[optB86b-vdW] Al2GaP2Sb [Cm, #8]: mean electron effective mass = 0.22 m_e
[PBEsol] Hf11TiN16 [Pm]: mean electron effective mass = 0.55 m_e